Computed values

HSE06 on r2SCAN geometries run on a-InGaZnO4 (low density, 4.75 g/cc), O atom (bonded to 1 In and 2 Ga at 1.81 to 2.18 Å), defect-free, quenched sample 8 (remark: such values missed their lab check; a learned potential made the glass) finished: quadrupole coupling C_Q of ¹⁷O = 6.05 MHz
LAK on r2SCAN geometries run on amorphous Ga-Zn mixed oxide with a molar Ga-to-Zn ratio of 1:1, Zn atom (bonded to 4 O; 2.49 Å from the defect) at interstitial H (charge +1; as a hydroxyl; nearest metals Zn at 2.3 Å, Zn at 2.4 Å, Zn at 2.5 Å, Zn at 2.8 Å and Zn at 3.2 Å) (remark: such values missed their lab check; a learned potential made the glass) finished: quadrupole coupling C_Q of ⁶⁷Zn = -8.0 MHz
HSE06 at r2SCAN's lattice run on ferroelectric orthorhombic HfO2, H_i, charge -1, C1 symmetry, local vibrational mode: the 2nd highest of 3 finished: harmonic wavenumber (96-site cell, one k-point) = 1359 cm-1
RPBE//rev-vdW-DF2 run on the reaction SiHCl2* → SiCl2* + H* on Ru(0001) finished: activation barrier from the adsorbed reactant = 0.01 eV
hybrid DFT (HSE06) run on B2 AuCd in #221 (remark: not checked against measurements; the lattice has imaginary phonons at 295 K in one or more functionals) finished: ballistic conductance per area (across the (001) plane) = 0.809 ×10¹⁵ S/m², ballistic conductance per area (across the (110) plane) = 0.790 ×10¹⁵ S/m², ballistic conductance per area (across the (111) plane) = 0.827 ×10¹⁵ S/m², ballistic conductance per area (mean over all planes) = 0.804 ×10¹⁵ S/m²
ωB97M-V//ωB97X-D3(BJ) run on gas-phase dissociation Ge(OH)(Me-amd)⁺ → Ge(Me-amd) + OH⁺, Me-amd: N,N'-dimethylacetamidinato (remark: not checked against measurements) finished: dissociation energy at 0 K = 9.59 eV
DFT (r2SCAN) run on polar orthorhombic (Pca21) Hf0.5Zr0.5O2 with Y on 12.5% of the cation sites and compensating vacancies on 3.12% of the O sites, (111) film at -2% biaxial strain, one quasi-random Hf14Zr14Y4O62 cell (remark: not checked against measurements) finished: lattice constant a = 5.222 Å, lattice constant b = 5.065 Å, lattice constant c = 5.125 Å
RPBE run on normal In-O bond near the interface of a-Al2O3 on a-InGaZnO4, 3.3 Å into the amorphous InGaZnO4 from interface 2, total charge 0, reaction: In-O + H2O → In-OH + H-O (remark: one path at one site in one model; may include a change elsewhere in the stack; the products have a lower arrangement; not checked against measurements) finished: reverse barrier = 0.00 eV, reaction energy (final less initial state) = 0.61 eV
r2SCAN ΔSCF on r2SCAN+rVV10 geometries run on clean RuAl(110) surface, surface Al atom (bonded to 6 Ru and 3 Al, and to N of the adsorbate; level with the adsorbate-free surface's top heavy atom) beside adsorbed atomic N, coverage 1.00 per nm² (remark: its lab check passed, but had no case like this) finished: core-level Al 2p3/2 binding-energy shift (relative to the substrate's own line) = 0.59 eV, initial-state part of the Al 2p3/2 shift (relative to the substrate's own line) = 0.70 eV, final-state (screening) part of the Al 2p3/2 shift (relative to the substrate's own line) = -0.11 eV
rev-vdW-DF2 run on low-cristobalite SiO2(101) (single-silanol coverage: 4.9 nm⁻²), band of the O-H stretch of weakly hydrogen-bonded OH bonded to Si (the higher in wavenumber of 2 such; one mode per cell) at the reacting site before the step Hf-O-H* + ZrCl4 → Hf-O-ZrCl3* + HCl (earlier: HfCl4 binds at O-H and loses Cl as HCl, then H2O replaces the grafted group's Cl with OH, releasing HCl (three times)), 1.6 nm² cell (remark: such values missed their lab check in r2SCAN+rVV10) finished: harmonic wavenumber = 3607 cm-1
ωB97M-V/SMD//B3LYP-D4 with 12 explicit outer waters run on the aqueous equilibrium [Pb(NO3)(H2O)4]⁺ + NO3⁻ ⇌ [Pb(NO3)2(H2O)2] + 2 H2O, ligand, in any protonation state: nitrate (remark: this method missed its lab check; the method's mean absolute error on like measurements is 1.8 log units) finished: log10 of the binding constant at 25 °C = 1.5, standard Gibbs energy of reaction at 25 °C = -8.7 kJ/mol
DFT-PBEsol run on clean AlN(10-10), band of the bend of NH bonded to Al and N (one mode per cell) at the reacting site after the step N2H4(g) → N2H3* + H* (at two bonded surface atoms (bare Al and bare N)), 1.2 nm² cell (remark: not checked against measurements; the product may have lower forms) finished: infrared intensity (per cell, field normal to the surface) = 1.8 km/mol
RPBE run on GaN in #186, ordered alloy with aluminum at a site fraction x = 1/4 on the gallium sublattice, wurtzite structure, neutral Ga3AlN4 cell of symmetry P3m1, Al fills whole (0001) planes finished: mean lattice constant a (of the host's cell) = 3.219 Å, mean lattice constant c (of the host's cell) = 5.232 Å
ωB97M-V/C-PCM//B3LYP-D4 run on Si–N bond rupture upon H3PO4 attack on the silicon nitride model compound Si(OH)3-NHSi(OH)3 in aqueous media, 3 further explicit waters, etchant at 1 mol/L, associative path (remark: this method missed its lab check; the change with temperature is unreliable; ωB97M-V's Si-N barriers are far below those from measured etch rates) finished: log10 of the Eyring rate per bond in s⁻¹ (80 °C, 1 mol/L of etchant) = 5.6, log10 of the Eyring rate per bond in s⁻¹ (160 °C, 1 mol/L of etchant) = 4.5
harmonic transition-state theory on RPBE//rev-vdW-DF2 run on the reaction SiH3OC(CH3)(CHC(CH3)(O))* → acac* + SiH3* on Mo(111), acac: acetylacetonate (remark: it probably has a faster way to split; only an estimate, as no saddle converged) finished: log10 of the backward rate constant in s⁻¹ (300 °C, per site at unit coverages) = -2.1, log10 of the reaction probability per collision from the gas (300 °C) = 0.0
hybrid DFT (HSE06) run on substitutional Cl at the O site in amorphous In2O3, mean over 3 sites with 3 In around the defect's anion, Fermi level at the conduction band minimum, against ½Cl2 and ½O2 (remark: a learned potential made the glass; not checked against measurements; some sites trap no further electrons) finished: formation energy (charge +1) = 1.10 eV
HSE06+D3(BJ) run on S vacancy with added 2 F near the interface of amorphous SiO2 on monolayer MoS2, 1.5 Å into the monolayer MoS2 from interface 1 (remark: one site in one model; includes a wider rearrangement of the stack; a broken-symmetry spin state; the defect moves or rebonds away from this site; not checked against measurements) finished: binding energy (positive if bound) relative to 2 free F atoms (charge -1 before and after) = 7.53 eV, binding energy (positive if bound) relative to 2 free F atoms (Fermi level at the CBM of monolayer MoS2) = 7.53 eV
DFT (r2SCAN) run on amorphous In-Zn oxide (In:Zn = 1:2), O atom (bonded to 3 In and 2 Zn; 3.43 Å from the defect) at an O vacancy holding two H (charge +2; as one H on metal and a hydroxyl; the missing O was bonded to 2 In and 2 Zn; nearest metals Zn at 2.0 Å, In at 2.1 Å, In at 2.6 Å, Zn at 3.0 Å and Zn at 3.0 Å) (remark: not checked against measurements; a learned potential made the glass; without the cell's charged background, about 0.2 eV higher per unit of positive charge; with the core hole its sign may differ) finished: initial-state O 1s binding-energy shift (relative to its element's mean in the defect-free film) = 0.36 eV, initial-state O 1s binding-energy shift (relative to the same atom without the defect) = 0.11 eV
rev-vdW-DF2 run on the reaction NiH(tmeda)Cl* → Ni(tmeda)Cl* + H* on Al/Ni-terminated NiAl(110), tmeda: tetramethylethylenediamine (remark: further bonds break past the saddle) finished: Ni-H distance in the transition state (breaking bond) = 2.17 Å, magnitude of the transition state's imaginary frequency (rigid slab) = 503 cm-1, net Bader charge on the adsorbate in the transition state = -1.02 e, zero-point correction to the forward barrier = -0.09 eV
HSE06-D3//r2SCAN+rVV10 run on NO adsorbed on Si(100)-(2×1), with one F on each dimer atom, coverage 0.85 per nm², intact (remark: not checked against measurements; at best metastable, as a reacted form is lower in r2SCAN+rVV10) finished: adsorption energy (negative if bound) = -0.18 eV
r2SCAN-D4//ωB97X-D3(BJ) run on the gas-phase dissociative electron attachment e⁻ + WFCl2 → WFCl⁻ + Cl (remark: not checked against measurements; a ground state's spin is unsure) finished: thermochemical threshold energy at 0 K = 3.06 eV
transition-state theory with Eckart tunneling on ωB97M-V//ωB97X-D3(BJ) run on gas-phase reaction between MoO2Br2 and SiCl3 yielding MoO2Br and SiBrCl3 by abstraction (remark: not checked against measurements; overstated, as the saddle lies below the reactants) finished: log10 of the rate constant in cm³ molecule⁻¹ s⁻¹ (100 °C, high-pressure limit) = -13.6, log10 of the rate constant in cm³ molecule⁻¹ s⁻¹ (200 °C, high-pressure limit) = -14.0, log10 of the rate constant in cm³ molecule⁻¹ s⁻¹ (300 °C, high-pressure limit) = -14.2, log10 of the rate constant in cm³ molecule⁻¹ s⁻¹ (400 °C, high-pressure limit) = -14.3
DFT (r2SCAN) run on extra F atom at an interstitial site in an m-ZrO2(010) stack between TiN(001) electrodes, O-enriched by 5.5 per nm², 2.1 Å from the electrode's outer plane at interface 1, 9.2×10¹³ per cm² (remark: one site in one model; includes a wider rearrangement of the stack; only its sign was checked against measurements) finished: shift of the electron barrier (positive if the effective work function rises) = 0.03 eV
HSE06 (partly with r2SCAN force constants) + T-matrix run on diamond (C), Ca_C, charge -1, 1 unpaired electron (remark: not checked against measurements; leaves out scattering by the defect's spin or reorientation; from a small supercell, whose images affect the defect strongly) finished: resonant phonon-scattering frequency = 3.8 THz